DFT results

orthorhombic cesium sodium phosphide (CsNa₂P) (#59), Rb_Cs, sublattice concentration 1/8; DSH; calculated width of the largest electronic gap close to EF 1.294 eV; calculated gap between the highest occupied and lowest unoccupied levels 1.294 eV
orthorhombic B₅N₃PAs (#44); TASK; calculated width of the largest electronic gap close to EF 0.896 eV; calculated gap between the highest occupied and lowest unoccupied levels 0.896 eV
bixbyite indium(III) oxide (#206), Fe_In (site 1 of 2), sublattice concentration 1/16; PBEsol; net spin magnetic moment per cell 5 μ_B; highest spin moment of any atom 3.952 μ_B
orthorhombic silver tin chromium selenide (AgSnCrSe₃) (#63); r2SCAN; calculated VBM–CBM gap 0.0 eV
(010)-oriented monoclinic ordered In₀.₆Al₀.₄P₀.₂Sb₀.₈ surface (#8), film thickness 4.4 Å; PBEsol; ionization potential 5.0 eV
Ca6Zn5Sn (Immm), neutral Zn vacancy (site 2 of 3), 24-atom cell; r2SCAN+D3(BJ)-ATM; density of electronic states g(E) within roughly 0.4 eV on either side of the Fermi level 0.514 states/eV per atom
orthorhombic lanthanum zinc gallium germanide (LaZn₂GaGe) (#44); PBEsol; softest optical mode frequency at q = 0 (negative if unstable) 42.63 cm⁻¹
tetragonal TiPd₉Al₂ intermetallic (#123), Ag_Pd (site 3 of 4), sublattice concentration 1/36; HISS; density of electronic states g(E) within roughly 0.4 eV on either side of the Fermi level 0.319 states/eV per atom
monoclinic ordered Ga₁.₅Al₀.₅NAs (#8); MS0 (remark: doubtful: it includes the strain energy of another functional's geometry); formation enthalpy -0.2 eV per atom
TiClI2 (Cmcm), neutral I vacancy, 32-atom cell, from the pure elements; MACE-MPA-0+D3(BJ) (machine-learned potential); energy of formation 2.4 eV
TiPd4Al3 (R-3m), neutral Al vacancy (site 2 of 2), 32-atom cell; HSE06; density of electronic states g(E) within roughly 0.4 eV on either side of the Fermi level 0.371 states/eV per atom
ZrGaSe (P4/nmm), (100) surface, 5.5 Å film; PBEsol; density of electronic states g(E) within roughly 0.2 eV on either side of the Fermi level 0.611 states/eV per atom
triclinic La₆GeAs₃S₂ (#2), Si_As (site 2 of 2), sublattice concentration 1/9; SG4 (remark: doubtful: it includes the strain energy of another functional's geometry); substitution energy 2.1 eV
orthorhombic RbAsO₂ (rubidium metaarsenite) (#57), V_As (q = 0), supercell of 32 atoms; PBEsol; net spin magnetic moment per cell 1 μ_B; highest spin moment of any atom 0.427 μ_B
tetragonal ordered Ti₃Mo₀.₅W₁.₅Rh (#107); PBEsol; formation enthalpy -0.3 eV per atom
monoclinic zirconium sulfide (Zr₂S₃) (#12); r2SCAN; density of electronic states g(E) within roughly 0.2 eV on either side of the Fermi level 0.472 states/eV per atom
Zr3Fe2Cu (P4/mmm); r2SCAN; density of electronic states g(E) within roughly 0.4 eV on either side of the Fermi level 0.657 states/eV per atom
tetragonal HgCd₂ intermetallic (#139), (001)-oriented surface, film thickness 8.7 Å; PBEsol; workfunction 3.8 eV
YAlO₃ (yttrium orthoaluminate), slab model of the (010) surface, thickness t ≈ 11 Å (ordered-cell indices), Se substitution at the outermost O sites; r2SCAN; ionization potential 5.6 eV
hexagonal potassium copper telluride (KCuTe) (#187), (112̄0)-oriented surface, film thickness 6.6 Å; r2SCAN; electron affinity 2.2 eV
monoclinic CdClI (#11), freestanding sheet, N = 2 layers; HSE06+D3; electron affinity 3.4 eV
Rb2LiAs (Cmcm), Cd substituting for Li, 1 in 8; vdW-DF-cx (remark: doubtful: it includes the strain energy of another functional's geometry); substitution energy 0.8 eV
hexagonal Hf₃RhAu₂Al₃ intermetallic (#189), (101̄0)-oriented surface, film thickness 17.3 Å; HSE06; calculated VBM–CBM gap 0.0 eV
tetragonal Nb₇Ru intermetallic (#139), (100)-oriented surface, film thickness 11.4 Å; HSE12s (remark: doubtful); density of electronic states g(E) within roughly 0.2 eV on either side of the Fermi level 0.709 states/eV per atom
Cu2ZnSnS4 (I-42m), Zr substituting for Sn, 1 in 4; r2SCAN+SOC (remark: doubtful: it includes the strain energy of another functional's geometry); substitution energy -3.1 eV
tetragonal La₂PdPtGa₄Al₈ (#139); HSE06; calculated VBM–CBM gap 0.0 eV
tetragonal YPdAuAg intermetallic (#119); PBEsol; elastic tensor component C13 107.3 GPa; elastic tensor component C33 183.1 GPa; elastic tensor component C44 57.41 GPa; Poisson's ratio (Voigt–Reuss–Hill average) 0.353; isotropic aggregate VP 3.928 km/s; speed of sound (shear waves, polycrystal) 1.872 km/s
KOsF6 (R-3m); r2SCAN; a 7.520 Å; c-axis length 7.336 Å; calculated density 4.761 g/cm^3; average nearest-neighbor distance 2.014 Å; mean K–neighbor distance (12 nearest neighbors) 2.888 Å
ordered Ga₀.₅Al₀.₅Se, Bi_Se (next to 3 Ga) in a sheet, with 25% bismuth; rSCAN (remark: doubtful); workfunction 5.2 eV
tetragonal MgMo₄Ir₅ intermetallic (#123), V_Ir (q = 0) (site 3 of 3), 40-atom supercell, referenced to the pure elements; PBEsol (remark: doubtful); energy of formation 3.6 eV
rhombohedral BaPdZnAl intermetallic (#160), Pd_Al (q = 0), 32-atom supercell, referenced to the pure elements; optB88-vdW (remark: doubtful: it includes the strain energy of another functional's geometry); energy of formation -0.1 eV
tetragonal rubidium indium iodide (RbIn₄I₅) (#87); PBEsol; effective mass of electrons 0.36 mₑ